amorphous Al2O3 with 7.2 OH per nm², reaction acetone → C3H5O* + H* (as an enolate), 1.11 nm² cell / r2SCAN+rVV10 (remark: this method missed its lab check on barriers; a lower path may exist; includes a surface proton's move; one patch of a glass that a learned potential made; other bonds change too; the slab has a lower form) / barrier height measured from the adsorbed state 1.13 eV
clean surface of amorphous HfO₂, etch step Cl2(g) → Cl (on 1 Hf and 1 O) + Cl (on 1 Hf) (Cl2 breaking its Cl-Cl bond), simulation cell with a 1.19 nm² cross-section parallel to the surface / rev-vdW-DF2//r2SCAN+rVV10 (remark: not checked against measurements; one patch of a glass that a learned potential made) / barrier height measured from the adsorbed state 0.09 eV / apparent activation barrier relative to the separated reactants -0.64 eV / reverse activation barrier, Ea,rev 0.58 eV
Si(100)-(2×1):H with one H per dimer atom, reaction Si-H* + Ru(C6H6)(chd) → Si-Ru(chd)(C6H6·H)* (Ru(C6H6)(chd) = (benzene)(1,3-cyclohexadiene)ruthenium), cell footprint 1.18 nm² / HSE06-D3(BJ)//r2SCAN+rVV10 (remark: r2SCAN+rVV10 missed its lab check on barriers; a higher saddle may lie on the way; a lower path may exist; an unconfirmed saddle) / barrier height measured from the adsorbed state 0.83 eV / ΔETS (vs. separated reactants) 0.13 eV
β-Si₃N₄(0001) surface with 6.0 NH₂/nm² and 6.0 NH/nm², reaction N-SiH3* + NH3 → N-SiH2(NH2)* + H2 (co-reactant's ligand exchange; following N-H* + SiH3(NiPr2) → N-SiH3* + HNiPr2; the grafted Si is bonded to one NH of the surface), cell cross-section 1.50 nm² parallel to the surface / r2SCAN+rVV10 (remark: this method missed its lab check on barriers) / ΔE‡ (from the adsorbed state) 1.34 eV / relative energy of the transition state (zero = separated reactants) 1.07 eV / Ea,rev (from adsorbed products) 1.65 eV
bare Mo(110), reaction C6H17N2Si* + H2O → SiMe2(NMe2)2 + OH* at a full inhibitor layer of bis(dimethylamino)dimethylsilane (bound by SiMe2(NMe2)2 → SiC6H17N2* + ½ H2; 2.0 per nm²), 1.54 nm² cell / optB88-vdW//r2SCAN+rVV10 (remark: r2SCAN+rVV10 missed its lab check on layers' densities and losses; includes a rearrangement of the surface) / barrier height measured from the adsorbed state 0.55 eV
alpha-cristobalite SiO₂ (101) surface, single silanol coverage 4.9 /nm², reaction O-H* + Si2Cl6 → O-Si(SiCl3)Cl2* + HCl (first ligand exchange; SiCl3 = trichlorosilyl), cell cross-section 1.63 nm² parallel to the surface / ωB97M-V//r2SCAN+rVV10 (remark: r2SCAN+rVV10 missed its lab check on barriers) / ΔE‡ (from the adsorbed state) 0.80 eV / relative energy of the transition state (zero = separated reactants) 0.14 eV / Ea,rev (from adsorbed products) 0.97 eV / maximum uphill energy along the full pathway through desorption, from any state to any later one 0.80 eV
otherwise H-saturated Si(001)(2×1), reaction SiH2Cl* → SiH* + HCl(g) (elimination from an adsorbed fragment; the group's Cl leaves with one of its own H atoms) at the two atoms of one dimer (Ge-SiH2Cl and Ge-H), cell cross-section 2.36 nm² parallel to the surface / rev-vdW-DF2//r2SCAN+rVV10 (remark: not checked against measurements) / Ea from the start of the path 2.69 eV / Ea,rev (from adsorbed products) 0.31 eV / maximum uphill energy along the full pathway through desorption, from any state to any later one 2.69 eV
bare TiN(100) surface, reaction [C2H3O2]* + Ru(dmbd)(CO)3 → [C2H3O2]Ru(dmbd)(CO)2* + CO (Ru(dmbd)(CO)3 = tricarbonyl(2,3-dimethylbutadiene)ruthenium) at a full inhibitor layer of acetic acid (bound by AcOH → C2H3O2* + ½ H2; 5.6 per nm²), cell footprint 1.78 nm² / optB88-vdW//r2SCAN+rVV10 (remark: not checked against measurements; from a constrained structure, not a true saddle; its electronic state is in doubt) / barrier height measured from the adsorbed state 4.25 eV
H/Ge(110) surface, H-covered everywhere but the reaction site, reaction H2O(g) → OH* + H* (dissociative adsorption) at two bonded surface atoms (bare Ge and bare Ge), cell cross-section 1.36 nm² parallel to the surface / HSE06-D3(BJ)//r2SCAN+rVV10 with a ωB97M-V cluster correction (remark: r2SCAN+rVV10 missed its lab check on barriers) / ΔE‡ (from the adsorbed state) 1.31 eV / relative energy of the transition state (zero = separated reactants) 0.57 eV / barrier for the reverse reaction 2.03 eV
clean ruthenium (0001) surface, reaction MoCl5 → MoCl5* (between the inhibitors) at a full inhibitor layer of acetylacetone (enol) (bound by Hacac → C5H7O2* + ½ H2; 2.5 per nm²), cell footprint 1.57 nm² / r2SCAN+rVV10 (remark: not checked against measurements; the adsorbed precursor is ionized, so this holds only at about one per cell; the inhibitors move aside, over an unknown barrier; the top may be a constrained point on the way into the layer) / barrier height measured from the adsorbed state 0.55 eV
bare (10-10) surface of GaN, etch step Br2(g) → Br (on 1 Ga) + Br (on 1 N) (Br2 breaking its Br-Br bond), computational cell spanning 0.99 nm² in the surface plane / RPBE//r2SCAN+rVV10 (remark: not checked against measurements; a lower path may exist) / barrier height ΔE‡ above the adsorbed pre-reaction complex 0.20 eV / transition state energy ETS referenced to the free reactants -0.47 eV / reverse activation barrier 0.64 eV
clean copper (100) surface, reaction BuSH → SBu* + H* (by S-H scission; BuSH = butanethiol), cell footprint 1.01 nm² / r2SCAN+rVV10 (remark: this method missed its lab check on barriers) / barrier height measured from the adsorbed state 0.33 eV / ΔETS (vs. separated reactants) -0.92 eV
clean AlN(0001)-(2×2) surface with Al adatoms, reaction SiH4(g) → SiH3* + H* (dissociative adsorption; SiH3 goes to the Al adatom and H to the Al rest atom) at an adatom and the nearest rest atom (bare Al and bare Al), calculated in a cell of 1.00 square nanometers / HSE06-D3(BJ)//r2SCAN+rVV10 (remark: r2SCAN+rVV10 missed its lab check on barriers; other bonds change too) / activation barrier (from an intermediate) 0.43 eV / transition state energy ETS referenced to the non-interacting reactants -0.57 eV